We ran r2SCAN on Sr(BrO3)2·H2O (C2/c) and found that its static permittivity is 8.8. We ran r2SCAN on Al₃O₇P (R3m) and found that its static permittivity is 7.0. We ran r2SCAN and HSE06 on ReCsF₆ (R3̄) and found that its static permittivity is 4.8. We ran r2SCAN and r2SCAN+rVV10 on demicheleite-(Cl) (BiSCl) (Pnma) and found that its static permittivity is 35.7. When Nb₃HfO₆ (R3̄) is calculated with r2SCAN, the static permittivity is 13.1. When Cd4ZnO5 (I4) is calculated with r2SCAN, the static permittivity is 22.3. We ran r2SCAN and r2SCAN+rVV10 on In₃AsTeSe₂ (Cm) and found that its static permittivity is 13.0. We ran r2SCAN and r2SCAN+rVV10 on anorpiment (As₂S₃) and found that its static permittivity is 8.1. Experiment gives As2S3 (amorphous) a static permittivity of 7.9 (298 K, bulk glass, quasi-static). When pyrite-type SnO₂ (Pa3̄) is calculated with r2SCAN, the static permittivity is 20.8. In the lab, SnO2 (cassiterite, P42/mnm) shows a static permittivity of 14 (natural mineral, dielectric-liquid separation method). We ran r2SCAN on B (Pnnm) and found that its static permittivity is 13.5. Experimentally, B (β-rhombohedral, R-3m) has a static permittivity of 11.55 (DC). When BeZn₃S₄ (P4̄3m) is calculated with r2SCAN, the static permittivity is 8.3. We ran r2SCAN on Ga₃LaBaO₇ (Cmm2) and found that its static permittivity is 11.7. We ran r2SCAN on ordered In₀.₁₂₅Ga₀.₈₇₅N (Cm) and found that its static permittivity is 10.4. We ran PBEsol+U on NbCs₂F₆ (C2/m) and found that its static permittivity is 8.7. We ran r2SCAN on BaTi2O5 (C2) and found that its static permittivity is 34.0. In experiments on it, the static permittivity is 42 (ceramic, at 10 GHz). We ran r2SCAN on Sr₂BaO₃ (P3̄m1) and found that its static permittivity is 24.4. We ran r2SCAN on Cs2KRh(CN)6 (P21/c) and found that its static permittivity is 5.2. When BiHSe₂O₆ (Cmc2₁) is calculated with r2SCAN and r2SCAN+rVV10, the static permittivity is 12.5. We ran r2SCAN on SrCa2(TeO3)3 (P21) and found that its static permittivity is 9.0. When Tb₂Se₃ (Pnma) is calculated with r2SCAN, the static permittivity is 18.2. We ran r2SCAN on sodalite (Al₃Na₄Si₃O₁₂Cl) and found that its static permittivity is 4.8. In experiments on it, the static permittivity is 6.8 (sodalite). We ran r2SCAN and r2SCAN+rVV10 on SbSeI (Pnma) and found that its static permittivity is 62.3. When Ba₃Sb₂O (Pbam) is calculated with r2SCAN and r2SCAN+rVV10, the static permittivity is 16.1. We ran r2SCAN+U and HSE06 on CrIn₂F₆ (P1̄) and found that its static permittivity is 8.6. When AlYS₃ (Pnma) is calculated with r2SCAN, the static permittivity is 19.5. We ran r2SCAN and r2SCAN+rVV10 on Bi₂BaF₁₂ (P1̄) and found that its static permittivity is 7.1. We ran r2SCAN+U and HSE06 on NaNi(SO₄)F·2H₂O (P2₁/m) and found that its static permittivity is 6.2. When VMnMgF₆ (P4₂nm) is calculated with r2SCAN+U and HSE06, the static permittivity is 5.4. When Ca₄EuO₁₀B₃ (Cm) is calculated with r2SCAN and HSE06, the static permittivity is 10.5. We ran r2SCAN and HSE06 on RhMgF₆ (P312) and found that its static permittivity is 5.5. We ran r2SCAN on SnBeAg₂S₄ (I4̄) and found that its static permittivity is 9.5. We ran r2SCAN on CdP₄ (P2₁/c) and found that its static permittivity is 22.0.